First-principles data

HSE06-D3(BJ)//r2SCAN+rVV10 gives the etch step (*Si)2(*SiH)GeH + H2O2(g) → (*Si)(*SiH)GeH(OH) + *Si(OH) (H2O2 breaking the Ge-Si back bond; Ge in place of the reacting Si atom) on dimer-reconstructed Si(100)-(2×1) surface with each dimer atom capped by one H (surface area of 1.18 nm² per cell) (remark: not checked against measurements) an adsorption energy before reaction (negative if bound) of -0.27 eV and a reaction energy (from the separated reactants to the product) of -3.27 eV.
HSE06-D3(BJ)//r2SCAN+rVV10 gives the etch step (*O)2SiF2 + H2O(g) → (*O)SiF2(OH) + *OH (H2O breaking the Si-O back bond; once the site has reacted with 1 HF) on α-cristobalite SiO2(101) with a surface F concentration of 4.9 × 10¹⁴ atoms/cm² (simulation cell of 1.63 nm²) (remark: not checked against measurements) an adsorption energy before reaction (negative if bound) of -0.23 eV, a reaction energy (from the separated reactants to the product) of 0.03 eV and a reaction energy (from the separated reactants to the product, at the best site found) of -0.26 eV.